Simulation summary

With PET-OMat-S+D3(BJ) (machine-learned potential), we obtain for Kr (Im-3m) a VRH shear modulus G of 0.69 GPa, an isotropic Young's modulus in the Voigt–Reuss–Hill (VRH) scheme of 1.96 GPa, an energy relative to fcc of 1.72 meV per atom and a Poisson's ratio from the Hill-averaged bulk and shear moduli of 0.414.
Calculations on orthorhombic Hf₂NbIn intermetallic (No. 63) with PET-OMat-S (machine-learned potential) yield a VRH shear modulus G of 46.28 GPa, an isotropic Young's modulus in the Voigt–Reuss–Hill (VRH) scheme of 122.4 GPa, a Poisson's ratio from the Hill-averaged bulk and shear moduli of 0.322, an isotropic aggregate VP of 3.962 km s⁻¹, a transverse acoustic velocity vT in polycrystalline form of 2.029 km s⁻¹ and a θD from elastic constants of 245.8 K.
Calculations on Na2BrI (P4/mmm) with SevenNet-l3i5 (machine-learned potential) yield a VRH shear modulus G of 8.44 GPa, an isotropic Young's modulus in the Voigt–Reuss–Hill (VRH) scheme of 21.65 GPa, a structural energy difference relative to the Imma form of 6.41 meV per atom, a Poisson's ratio from the Hill-averaged bulk and shear moduli of 0.282, an isotropic aggregate VP of 2.883 km s⁻¹ and a transverse acoustic velocity vT in polycrystalline form of 1.590 km s⁻¹.
Calculations on rhombohedral magnesium aluminum tantalum oxide (Mg₂AlTaO₆) (No. 146) with MACE-MPA-0 (machine-learned potential) yield a VRH shear modulus G of 96.10 GPa, an isotropic Young's modulus in the Voigt–Reuss–Hill (VRH) scheme of 244.5 GPa, an elastic stiffness c11 of 325.7 GPa, an elastic stiffness c12 of 122.0 GPa, an elastic stiffness c13 of 103.0 GPa and an elastic stiffness c33 of 303.0 GPa.
Calculations on trigonal tantalum tungsten titanium carbide (Ta₃WTi₂C₆) (No. 164) with MACE-MPA-0 (machine-learned potential) yield a VRH shear modulus G of 195.2 GPa, an isotropic Young's modulus in the Voigt–Reuss–Hill (VRH) scheme of 490.2 GPa, an elastic stiffness c11 of 568.0 GPa, an elastic stiffness c12 of 183.5 GPa, an elastic stiffness c13 of 232.6 GPa and an elastic stiffness c33 of 579.3 GPa.
Calculations on monoclinic gallium nitride (GaN₄) (No. 12) with PET-OMat-S (machine-learned potential) yield a VRH shear modulus G of 53.55 GPa, an isotropic Young's modulus in the Voigt–Reuss–Hill (VRH) scheme of 136.5 GPa, a Poisson's ratio from the Hill-averaged bulk and shear moduli of 0.274, an isotropic aggregate VP of 6.372 km s⁻¹, a transverse acoustic velocity vT in polycrystalline form of 3.553 km s⁻¹ and a θD from elastic constants of 549.5 K.
Calculations on rock-salt YN (No. 225) with WC yield a VRH shear modulus G of 128.2 GPa, an isotropic Young's modulus in the Voigt–Reuss–Hill (VRH) scheme of 307.7 GPa, an elastic stiffness c11 of 347.1 GPa, an elastic stiffness c12 of 83.15 GPa, an elastic stiffness c44 of 125.7 GPa and a Poisson's ratio from the Hill-averaged bulk and shear moduli of 0.200.
Calculations on trigonal ordered AlP₀.₅As₀.₅ (No. 164) with PET-OMat-S (machine-learned potential) yield a VRH shear modulus G of 28.79 GPa, an isotropic Young's modulus in the Voigt–Reuss–Hill (VRH) scheme of 77.39 GPa, an elastic stiffness c11 of 133.0 GPa, an elastic stiffness c12 of 60.45 GPa, an elastic stiffness c13 of 55.08 GPa and an elastic stiffness c33 of 137.0 GPa.
Calculations on tetragonal indium yttrium aluminum nitride (In₂YAl₂N₅) (No. 119) with PET-OMAD-S (machine-learned potential) yield a VRH shear modulus G of 51.31 GPa, an isotropic Young's modulus in the Voigt–Reuss–Hill (VRH) scheme of 138.0 GPa, an elastic stiffness c11 of 272.4 GPa, an elastic stiffness c12 of 69.46 GPa, an elastic stiffness c13 of 114.9 GPa and an elastic stiffness c33 of 197.7 GPa.
Calculations on tetragonal gadolinium nickel aluminum silicide (Gd₂NiAl₄Si₂) (No. 139) with MACE-MPA-0 (machine-learned potential) yield a VRH shear modulus G of 57.78 GPa, an isotropic Young's modulus in the Voigt–Reuss–Hill (VRH) scheme of 144.0 GPa, an elastic stiffness c11 of 162.2 GPa, an elastic stiffness c12 of 54.58 GPa, an elastic stiffness c13 of 56.29 GPa and an elastic stiffness c33 of 196.3 GPa.
With PET-OMat-S (machine-learned potential), we obtain for monoclinic ordered Ta₀.₅Nb₁.₅PdSi₂ (No. 8) a VRH shear modulus G of 90.36 GPa, an isotropic Young's modulus in the Voigt–Reuss–Hill (VRH) scheme of 234.1 GPa, a Poisson's ratio from the Hill-averaged bulk and shear moduli of 0.295, an isotropic aggregate VP of 6.082 km s⁻¹, a transverse acoustic velocity vT in polycrystalline form of 3.277 km s⁻¹ and a θD from elastic constants of 436.9 K.
Calculations on hexagonal Sr₉Te₂SeC₉ (No. 189) with SevenNet-l3i5 (machine-learned potential) yield a VRH shear modulus G of 19.64 GPa, an isotropic Young's modulus in the Voigt–Reuss–Hill (VRH) scheme of 51.73 GPa, an elastic stiffness c11 of 78.22 GPa, an elastic stiffness c12 of 54.19 GPa, an elastic stiffness c13 of 18.47 GPa and an elastic stiffness c33 of 88.26 GPa.
Calculations on monoclinic NbIr₂ intermetallic (No. 12) (using the CrIr₂ cell parameters) with MACE-MPA-0 (machine-learned potential) yield a VRH shear modulus G of 204.9 GPa, an isotropic Young's modulus in the Voigt–Reuss–Hill (VRH) scheme of 554.0 GPa, a Poisson's ratio from the Hill-averaged bulk and shear moduli of 0.352, an isotropic aggregate VP of 6.767 km s⁻¹, a transverse acoustic velocity vT in polycrystalline form of 3.237 km s⁻¹ and a θD from elastic constants of 455.0 K.
With PET-OMat-S (machine-learned potential), we obtain for orthorhombic BaPtNiAl₅ intermetallic (No. 44) a VRH shear modulus G of 42.71 GPa, an isotropic Young's modulus in the Voigt–Reuss–Hill (VRH) scheme of 105.8 GPa, a Poisson's ratio from the Hill-averaged bulk and shear moduli of 0.239, an isotropic aggregate VP of 4.719 km s⁻¹, a transverse acoustic velocity vT in polycrystalline form of 2.764 km s⁻¹ and a θD from elastic constants of 338.8 K.
Calculations on orthorhombic ordered Cd₀.₂Hg₀.₈Se₀.₂Te₀.₈ (No. 44) with Stillinger-Weber (force field) yield a VRH shear modulus G of 16.12 GPa, an isotropic Young's modulus in the Voigt–Reuss–Hill (VRH) scheme of 43.09 GPa, a Poisson's ratio from the Hill-averaged bulk and shear moduli of 0.337, an isotropic aggregate VP of 2.924 km s⁻¹, a transverse acoustic velocity vT in polycrystalline form of 1.450 km s⁻¹ and a θD from elastic constants of 151.7 K.
Calculations on monoclinic magnesium nickel silicide (Mg₂Ni₂Si₃) (No. 12) with MACE-MPA-0 (machine-learned potential) yield a VRH shear modulus G of 48.00 GPa, an isotropic Young's modulus in the Voigt–Reuss–Hill (VRH) scheme of 125.2 GPa, a Poisson's ratio from the Hill-averaged bulk and shear moduli of 0.304, an isotropic aggregate VP of 6.377 km s⁻¹, a transverse acoustic velocity vT in polycrystalline form of 3.384 km s⁻¹ and a θD from elastic constants of 465.3 K.
Calculations on LaPtPdIn (P63mc) with MACE-MPA-0 (machine-learned potential) yield a VRH shear modulus G of 31.92 GPa, an isotropic Young's modulus in the Voigt–Reuss–Hill (VRH) scheme of 83.57 GPa, an elastic stiffness c11 of 128.8 GPa, an elastic stiffness c12 of 64.80 GPa, an elastic stiffness c13 of 44.46 GPa and an elastic stiffness c33 of 102.2 GPa.
Calculations on CoNiCu3 (Imm2) with EAM (force field) yield a VRH shear modulus G of 64.42 GPa, an isotropic Young's modulus in the Voigt–Reuss–Hill (VRH) scheme of 166.2 GPa, a Poisson's ratio from the Hill-averaged bulk and shear moduli of 0.290, an isotropic aggregate VP of 4.940 km s⁻¹, a transverse acoustic velocity vT in polycrystalline form of 2.688 km s⁻¹ and a θD from elastic constants of 395.7 K.
Calculations on monoclinic Y₄SeS₄ (No. 12) with PET-MAD-S 1.6 (machine-learned potential) yield a VRH shear modulus G of 34.89 GPa, an isotropic Young's modulus in the Voigt–Reuss–Hill (VRH) scheme of 87.30 GPa, a Poisson's ratio from the Hill-averaged bulk and shear moduli of 0.251, an isotropic aggregate VP of 4.973 km s⁻¹, a transverse acoustic velocity vT in polycrystalline form of 2.868 km s⁻¹ and a θD from elastic constants of 326.5 K.
Calculations on trigonal magnesium beryllium mercury telluride (MgBeHg₂Te₄) (No. 156) with DFT-PBEsol yield a VRH shear modulus G of 14.70 GPa, an isotropic Young's modulus in the Voigt–Reuss–Hill (VRH) scheme of 39.55 GPa, an elastic stiffness c11 of 59.90 GPa, an elastic stiffness c12 of 33.13 GPa and an elastic stiffness c13 of 28.64 GPa.
With DFT-PBEsol, we obtain for rhombohedral Ag₃TeO₃F₃ (No. 146) a VRH shear modulus G of 7.59 GPa, an isotropic Young's modulus in the Voigt–Reuss–Hill (VRH) scheme of 21.61 GPa, an elastic stiffness c11 of 99.73 GPa, an elastic stiffness c12 of 88.57 GPa, an elastic stiffness c13 of 39.77 GPa and an elastic stiffness c33 of 33.04 GPa.
With DFT-r2SCAN, we obtain for cubic W₆PtAl intermetallic (No. 200) a VRH shear modulus G of 150.3 GPa, an isotropic Young's modulus in the Voigt–Reuss–Hill (VRH) scheme of 385.9 GPa, an elastic stiffness c11 of 597.4 GPa, an elastic stiffness c12 of 147.3 GPa, an elastic stiffness c44 of 114.1 GPa and a Poisson's ratio from the Hill-averaged bulk and shear moduli of 0.284.
With PET-OMat-S (machine-learned potential), we obtain for orthorhombic WRu₆Al₅ intermetallic (No. 65) a VRH shear modulus G of 108.9 GPa, an isotropic Young's modulus in the Voigt–Reuss–Hill (VRH) scheme of 280.0 GPa, a Poisson's ratio from the Hill-averaged bulk and shear moduli of 0.286, an isotropic aggregate VP of 6.260 km s⁻¹, a transverse acoustic velocity vT in polycrystalline form of 3.429 km s⁻¹ and a θD from elastic constants of 474.3 K.
With vdW-DF2, we obtain for rhombohedral cadmium gallium bismuth oxide (Cd₂GaBiO₆) (No. 146) a VRH shear modulus G of 46.80 GPa, an isotropic Young's modulus in the Voigt–Reuss–Hill (VRH) scheme of 122.8 GPa, an elastic stiffness c11 of 207.6 GPa, an elastic stiffness c12 of 100.3 GPa, an elastic stiffness c13 of 64.51 GPa and an elastic stiffness c33 of 140.5 GPa.
Calculations on monoclinic strontium tungsten oxide (Sr₃WO₆) (No. 12) with SevenNet-l3i5 (machine-learned potential) yield a VRH shear modulus G of 39.36 GPa, an isotropic Young's modulus in the Voigt–Reuss–Hill (VRH) scheme of 104.7 GPa, a Poisson's ratio from the Hill-averaged bulk and shear moduli of 0.330, an isotropic aggregate VP of 5.154 km s⁻¹, a transverse acoustic velocity vT in polycrystalline form of 2.599 km s⁻¹ and a θD from elastic constants of 348.2 K.
With PET-OMAD-S (machine-learned potential), we obtain for trigonal In₃Al₅N₇P (No. 156) a VRH shear modulus G of 52.18 GPa, an isotropic Young's modulus in the Voigt–Reuss–Hill (VRH) scheme of 140.0 GPa, an elastic stiffness c11 of 211.2 GPa, an elastic stiffness c12 of 93.82 GPa, an elastic stiffness c13 of 123.2 GPa and an elastic stiffness c33 of 235.4 GPa.
Calculations on orthorhombic magnesium antimonide (MgSb₂) (No. 64) with SevenNet-l3i5 (machine-learned potential) yield a VRH shear modulus G of 15.00 GPa, an isotropic Young's modulus in the Voigt–Reuss–Hill (VRH) scheme of 40.11 GPa, a Poisson's ratio from the Hill-averaged bulk and shear moduli of 0.337, an isotropic aggregate VP of 3.444 km s⁻¹, a transverse acoustic velocity vT in polycrystalline form of 1.707 km s⁻¹ and a θD from elastic constants of 186.1 K.
With PET-MAD-S 1.6+D3(BJ) (machine-learned potential), we obtain for Cu2HgSiTe3S (Pc) a VRH shear modulus G of 20.47 GPa, an isotropic Young's modulus in the Voigt–Reuss–Hill (VRH) scheme of 54.56 GPa, a Poisson's ratio from the Hill-averaged bulk and shear moduli of 0.333, an isotropic aggregate VP of 3.594 km s⁻¹, a transverse acoustic velocity vT in polycrystalline form of 1.799 km s⁻¹ and a θD from elastic constants of 204.7 K.
Calculations on calcium oxide (CaO) with DFT (LDA) yield a VRH shear modulus G of 86.37 GPa, an isotropic Young's modulus in the Voigt–Reuss–Hill (VRH) scheme of 211.6 GPa, an elastic stiffness c11 of 259.1 GPa, an elastic stiffness c12 of 62.67 GPa and an elastic stiffness c44 of 79.27 GPa. As measured, it has a shear modulus of 80.59 GPa (300 K), a Young's modulus of 200 GPa (ceramic), a C11 of 224 GPa (cubic), a C12 of 62 GPa (200 K) and a C44 of 80.6 GPa (lime, single crystal, 298 K).
Calculations on tetragonal zinc selenide (ZnSe) (No. 136) with DFT-PBEsol yield a VRH shear modulus G of 19.56 GPa, an isotropic Young's modulus in the Voigt–Reuss–Hill (VRH) scheme of 52.89 GPa, an elastic stiffness c11 of 73.38 GPa, an elastic stiffness c12 of 49.87 GPa and an elastic stiffness c13 of 45.75 GPa. When ZnSe (F-43m) is measured, the shear modulus is 29 GPa (polycrystal, 298 K) and the Young's modulus is 71 GPa (298 K, Irtran 4).
Calculations on rhombohedral ordered Cd₀.₄Hg₀.₆Te (No. 160) with PET-MAD-S 1.6+D3(BJ) (machine-learned potential) yield a VRH shear modulus G of 9.19 GPa, an isotropic Young's modulus in the Voigt–Reuss–Hill (VRH) scheme of 25.65 GPa, an elastic stiffness c11 of 58.75 GPa, an elastic stiffness c12 of 34.16 GPa, an elastic stiffness c13 of 29.39 GPa and an elastic stiffness c33 of 64.70 GPa.
With MACE-MPA-0 (machine-learned potential), we obtain for orthorhombic ordered LaAuAl₀.₅In₀.₅Ga₂ (No. 25) a VRH shear modulus G of 32.99 GPa, an isotropic Young's modulus in the Voigt–Reuss–Hill (VRH) scheme of 86.24 GPa, a Poisson's ratio from the Hill-averaged bulk and shear moduli of 0.307, an isotropic aggregate VP of 3.779 km s⁻¹, a transverse acoustic velocity vT in polycrystalline form of 1.994 km s⁻¹ and a θD from elastic constants of 237.3 K.